CrInO3 (space group R-3, rhombohedral), (0001) facet, 9.4 Å thin film; HISS (remark: doubtful: it includes the strain energy of another functional's geometry); surface energy σ 1.26 J/m²
Zn2TiO4 (space group P4322), Ta substituting for Ti, 1 in 4; MACE-MPA-0 (machine-learned potential); ΔE_sub 0.74 eV
AgPrSb2 (space group P4/nmm, tetragonal), (100) facet, 4.3 Å thin film; MACE-MPA-0 (machine-learned potential); surface energy σ 0.71 J/m²
hexagonal NiSrO3; HSE06 hybrid DFT; volume 11.9 Å^3/atom
Ag4TeS5 (space group I4/m, tetragonal); LAK; volume 21.2 Å^3/atom
Ni3CuCa4Si8 (space group C2/m, monoclinic); HISS; calculated band gap E_g 0.00 eV
AlCo2Si2 (space group P-3m1, trigonal); HSE03; density of states N(E) averaged over approximately E_F ± 0.4 eV 0.247 states/eV per atom
InMgLi2 (space group Fm-3m, cubic); rMS-RPBEl; calculated band gap E_g 0.00 eV
BiPdCa, (110)-cut slab, ~7 Å thick; HSE06 hybrid DFT; calculated band gap E_g 0.00 eV
SrNi2Si2N (space group I4/mmm), neutral Si-on-Ni antisite, 30-atom cell, from the pure elements; r2SCAN meta-GGA; formation energy E_f 1.20 eV
TiZrO4 (space group P-421m, tetragonal), (100) facet, 7.1 Å thin film; DFT (PBEsol); mean nearest-neighbour distance 1.910 Å; vertical distance between the film's topmost and bottommost nuclei 6.718 Å; minimum interatomic distance 1.812 Å
Sc3SbSe2 (space group C2/c, monoclinic), Te on the Se site (site 1 of 2), site fraction 1/12; r2SCAN-L; density of states N(E) averaged over approximately E_F ± 0.4 eV 0.595 states/eV per atom
CoCr2Se4 (space group C2/m), (001) surface, 10.9 Å film; HISS (remark: doubtful: the cells may differ in a second way, such as a distortion that only some of them made, so their differences needn't come from the stated change); maximum local spin moment 3.188 Bohr magnetons
GaNiRuMg (space group Pmmm, orthorhombic), neutral H interstitial defect, 32-atom host supercell; DFT (PBEsol); density of states N(E) averaged over approximately E_F ± 0.4 eV 0.516 states/eV per atom
PtFe2 (space group I41/amd, tetragonal), (001) facet, 5.6 Å thin film; r2SCAN meta-GGA; density of states N(E) averaged over approximately E_F ± 0.2 eV 0.741 states/eV per atom; spin polarization near the Fermi level -63.42 %; maximum local spin moment 3.421 Bohr magnetons
SrAuP (space group P63/mmc); r2SCAN meta-GGA; a 4.344 Å; c lattice constant 8.505 Å; crystallographic density D_x 7.542 g/cm³; mean nearest-neighbour distance 2.768 Å; minimum interatomic distance 2.508 Å
B1 LaSb, neutral H interstitial defect, 32-atom host supercell; v2-sregTM; density of states N(E) averaged over approximately E_F ± 0.4 eV 0.291 states/eV per atom
alpha-SnO (space group P4/nmm), Co substituting for Sn, 1 in 16; r2SCAN+rVV10; ΔE_sub 1.31 eV
CsKSeF6 (space group P312), neutral Se interstitial, 27-atom cell; r2SCAN meta-GGA; maximum displacement of a host atom from its unrelaxed position 0.428 Å
MnLaSi (space group P4/nmm, tetragonal), (100) facet, 4.0 Å thin film; DFT (PBEsol); mean nearest-neighbour distance 2.511 Å; vertical distance between the film's topmost and bottommost nuclei 2.238 Å; minimum interatomic distance 2.362 Å
Bi3Ga3Sc10 (space group P-62m, hexagonal), neutral interstitial Sc, 32-atom host supercell; r2SCAN meta-GGA; maximum displacement of a host atom from its unrelaxed position 0.617 Å
Al3Ru2 (space group I4/mmm, tetragonal), Mo on the Al site (next to 6 Al and 8 Ru), site fraction 1/15; PET-OMat-S (machine-learned potential); ΔE_sub 1.02 eV
Hf3Ba2O8 (space group C2/m, monoclinic), (110) facet, 5.7 Å thin film; DFT (PBEsol); surface energy σ 0.95 J/m²
Cr2Zr2HfN5 (space group C2/m, monoclinic), (100) facet, 10.4 Å thin film; r2SCAN meta-GGA; density of states N(E) averaged over approximately E_F ± 0.2 eV 0.252 states/eV per atom; spin polarization near the Fermi level 10.21 %